First-principles data

With PBEsol ΔSCF on r2SCAN geometries, we obtain for N on P's site next to O on P's site in zinc-blende InP in F-43m (charge +1, atom: In with 1 N at 2.19 Å and 2 P at 2.54 Å, 2.2 Å from the defect) (remark: such values missed their lab check, which had only other elements; one k-point can split like atoms by about 0.3 eV; less sure, as charge may have moved towards the hole) a ΔEB(In 3d) relative to the perfect crystal of 0.80 eV. With HSE06 ΔSCF on r2SCAN geometries, we obtain for an In atom (with a share of the trapped electrons; neighbours O at 2.11, 2.12 and 2.15 Å; nearest metal In at 2.75 Å; 1.8 Å from the defect) at an O vacancy (charge 0; the missing O was bonded to 4 In; nearest metals In at 1.8 Å, In at 2.1 Å, In at 2.3 Å, In at 2.7 Å and Ga at 3.7 Å) in amorphous In-Ga oxide (In:Ga = 2:1) (remark: not checked against measurements; a learned potential made the glass) an indium 3d core-level binding energy minus its mean value in the film without defects of 0.00 eV. Calculations on an In atom (bonded to 5 O at 2.05 to 2.21 Å; 5.7 Å from the defect's centre; 3.4 Å into the amorphous InGaZnO4 from the interface) at an O vacancy with added H (charge +3; 0.6 Å into the amorphous InGaZnO4 from the interface) in a stack of amorphous SiO2 on amorphous InGaZnO4 (model 2) with PBEsol ΔSCF on HSE06 geometries (remark: atoms' shifts narrowly missed their lab check; one small model of the interface; includes a wider rearrangement of the stack; atoms move off their sites; the passivant doesn't stay bonded at the defect) yield a defect-induced shift in the In 3d binding energy of the same atom of 0.65 eV, an In 3d binding-energy shift excluding final-state screening, vs. the same atom with no defect of 0.75 eV and an In 3d ΔBE, final-state part (with defect minus without, same atom) of -0.10 eV. Calculations on the nearest metal to an H on metal at an O vacancy holding two H (charge 0) in amorphous In-Ga oxide (In:Ga = 3:1) with r2SCAN ΔSCF (remark: not checked against measurements; a learned potential made the glass) yield an average In 3d binding energy shift for 7 sites occupied by In, with respect to the In average in the defect-free film of -0.11 eV, a lowest In 3d binding energy shift among 7 In sites with respect to the In average in the defect-free film of -0.37 eV, a XPS binding-energy shift of In 3d from the indium average in the defect-free film (highest value among 7 sites where the probed atom is In) of 0.17 eV and an In 3d XPS BE shift variability between sites where the probed atom is In (1 SD, n = 7) of 0.24 eV. Calculations on an In atom (neighbours O at 2.03, 2.11, 2.11 and 2.12 Å; nearest metal Zn at 2.85 Å; 2.0 Å from the defect) at an O vacancy (charge +2; the missing O was bonded to 2 In, 1 Ga and 1 Zn; nearest metals In at 2.0 Å, Zn at 2.0 Å, In at 2.4 Å, Ga at 2.6 Å and Ga at 3.6 Å) in amorphous multicomponent oxide with In, Ga and Zn cations in a mole ratio of 2:3:1 with r2SCAN ΔSCF (remark: not checked against measurements; a learned potential made the glass; without the cell's charged background, about 0.2 eV higher per unit of positive charge) yield an indium 3d core-level binding energy minus its mean value in the film without defects of 0.67 eV. Calculations on an In atom (with a share of the trapped electrons; neighbours O at 2.08 and 2.13 Å; nearest metal Zn at 2.86 Å; 3.28 Å from the defect) at interstitial H (charge -1; as a hydroxyl; nearest metals Ga at 2.5 Å, Zn at 2.6 Å, Zn at 2.6 Å, Zn at 2.9 Å and Ga at 2.9 Å) in amorphous multicomponent oxide with In, Ga and Zn cations in a mole ratio of 1:1:4 with HSE06 ΔSCF on r2SCAN geometries (remark: not checked against measurements; a learned potential made the glass; it may ionize in a larger cell; metals trap two of the electrons, and in HSE06 such forms are almost never as stable as charge +1; without the cell's charged background, about 0.2 eV higher per unit of positive charge) yield an indium 3d core-level binding energy minus its mean value in the film without defects of -0.74 eV. Calculations on an In atom (neighbours O at 2.03, 2.12, 2.12, 2.25 and 2.31 Å; nearest metal Ga at 2.99 Å; 2.46 Å from the defect) at an O vacancy (charge +2; the missing O was bonded to 3 In and 1 Ga; nearest metals In at 2.4 Å, In at 2.5 Å, In at 2.5 Å, Ga at 2.5 Å and Ga at 3.2 Å) in amorphous multicomponent oxide with In, Ga and Zn cations in a mole ratio of 1:4:1 with HSE06 ΔSCF on r2SCAN geometries (remark: not checked against measurements; a learned potential made the glass; includes a lasting rearrangement of the glass; without the cell's charged background, about 0.2 eV higher per unit of positive charge) yield an indium 3d core-level binding energy minus its mean value in the film without defects of 0.20 eV. Calculations on the nearest metal to an H on metal at interstitial H (charge -1) in amorphous multicomponent oxide with In, Ga and Zn cations in a mole ratio of 4:1:1 with r2SCAN ΔSCF (remark: not checked against measurements; a learned potential made the glass; without the cell's charged background, about 0.2 eV higher per unit of positive charge; some sites aren't minima in HSE06; some sites include a lasting rearrangement of the glass; most sites probably have a lower form) yield an average In 3d binding energy shift for 15 sites occupied by In, with respect to the In average in the defect-free film of -0.09 eV, a lowest In 3d binding energy shift among 15 In sites with respect to the In average in the defect-free film of -0.42 eV, a XPS binding-energy shift of In 3d from the indium average in the defect-free film (highest value among 15 sites where the probed atom is In) of 0.21 eV and an average In 3d BE shift for the 9 sites with 4 O and 1 H nearest neighbors (vs. the In mean in the defect-free film) of -0.06 eV. With r2SCAN ΔSCF, we obtain for an In atom (neighbours O at 2.12, 2.12, 2.14 and 2.16 Å; H at 1.80 Å; nearest metal Zn at 2.98 Å; 1.8 Å from the defect) at interstitial H (charge -1; as H on metal; nearest metals In at 1.8 Å, In at 2.2 Å, Zn at 2.4 Å, Ga at 3.1 Å and Ga at 3.3 Å) in amorphous InGaZnO4 (remark: not checked against measurements; a learned potential made the glass; usually not the lowest form at this charge; includes a lasting rearrangement of the glass; without the cell's charged background, about 0.2 eV higher per unit of positive charge) an indium 3d core-level binding energy minus its mean value in the film without defects of 0.06 eV. With HSE06 ΔSCF on r2SCAN geometries, we obtain for an In atom (neighbours O at 2.09, 2.17, 2.18, 2.19 and 2.25 Å; nearest metal Ga at 3.06 Å; 3.38 Å from the defect) at interstitial H (charge +1; as a hydroxyl; nearest metals Ga at 2.4 Å, Ga at 2.5 Å, In at 2.6 Å, Ga at 2.7 Å and In at 3.0 Å) in amorphous multicomponent oxide with In, Ga and Zn cations in a mole ratio of 1:2:1 (remark: not checked against measurements; a learned potential made the glass; without the cell's charged background, about 0.2 eV higher per unit of positive charge) an indium 3d core-level binding energy minus its mean value in the film without defects of 0.69 eV. With LAK ΔSCF on r2SCAN geometries, we obtain for an In atom (neighbours O at 2.08, 2.08, 2.10, 2.14 and 2.28 Å; nearest metal In at 3.03 Å; 2.28 Å from the defect) at an O vacancy (charge +2; the missing O was bonded to 1 In and 2 Ga; nearest metals Ga at 2.1 Å, In at 2.3 Å, Ga at 2.4 Å, Ga at 3.0 Å and In at 3.5 Å) in amorphous indium gallium oxide with an atomic In:Ga ratio of 1:1 (remark: not checked against measurements; a learned potential made the glass; without the cell's charged background, about 0.2 eV higher per unit of positive charge) an indium 3d core-level binding energy minus its mean value in the film without defects of 0.29 eV. Calculations on Be on Ga's site next to Te on As's site in CuAu-I ordered InGaAs2 in P-4m2 (In and Ga in alternate (001) planes (the real alloy is mostly random), charge 0, atom: In with 3 As at 2.60 to 2.61 Å and 1 Te at 2.84 Å, 2.8 Å from the defect) with r2SCAN ΔSCF (remark: such values missed their lab check, which had only other elements; one k-point can split like atoms by about 0.3 eV) yield a ΔEB(In 3d) relative to the perfect crystal of 0.21 eV, an In 3d BE shift due to initial-state effects, relative to the perfect lattice of 0.21 eV and a screening contribution to the In 3d binding-energy shift with respect to the pristine crystal of 0.00 eV. Calculations on an In atom (with a share of the trapped electrons; neighbours O at 2.13, 2.14, 2.19 and 2.24 Å; nearest metal In at 2.78 Å; 2.05 Å from the defect) at an O vacancy (charge 0; the missing O was bonded to 3 In and 1 Ga; nearest metals In at 1.9 Å, In at 2.1 Å, In at 2.3 Å, Ga at 2.9 Å and Zn at 3.3 Å) in amorphous multicomponent oxide with In, Ga and Zn cations in a mole ratio of 3:1:2 with HSE06 ΔSCF on r2SCAN geometries (remark: not checked against measurements; a learned potential made the glass) yield an indium 3d core-level binding energy minus its mean value in the film without defects of -0.27 eV. With HSE06 ΔSCF on r2SCAN geometries, we obtain for an In atom (neighbours O at 2.08, 2.10, 2.11 and 2.16 Å; H at 1.83 Å; nearest metal Zn at 2.85 Å; 1.83 Å from the defect) at interstitial H (charge -1; as H on metal; nearest metals In at 1.8 Å, Zn at 1.9 Å, Zn at 2.1 Å, In at 2.9 Å and In at 2.9 Å) in amorphous In-Zn oxide (In:Zn = 1:2) (remark: not checked against measurements; a learned potential made the glass; usually not the lowest form at this charge; without the cell's charged background, about 0.2 eV higher per unit of positive charge) an indium 3d core-level binding energy minus its mean value in the film without defects of -0.32 eV. Calculations on an In atom (neighbours O at 2.06, 2.10, 2.12, 2.15 and 2.33 Å; nearest metal Ga at 2.94 Å) in amorphous In-Ga oxide (In:Ga = 1:5) (defect-free, quenched sample 7) with LAK ΔSCF on r2SCAN geometries (remark: not checked against measurements; a learned potential made the glass) yield an indium 3d core-level binding energy minus its mean value in the film without defects of 0.11 eV. With r2SCAN ΔSCF, we obtain for an In atom (with a share of the trapped electrons; neighbours O at 2.09, 2.15, 2.16 and 2.45 Å; nearest metal Ga at 2.54 Å; 2.69 Å from the defect) at an O vacancy holding one H (charge -1; as H on metal; the missing O was bonded to 3 In and 1 Ga; nearest metals Ga at 1.8 Å, In at 2.2 Å, In at 2.4 Å, In at 2.7 Å and Ga at 2.8 Å) in amorphous indium gallium oxide with an atomic In:Ga ratio of 1:2 (remark: not checked against measurements; a learned potential made the glass; metals trap two of the electrons, and in HSE06 such forms are almost never as stable as charge +1; includes a lasting rearrangement of the glass; without the cell's charged background, about 0.2 eV higher per unit of positive charge) an indium 3d core-level binding energy minus its mean value in the film without defects of -0.70 eV.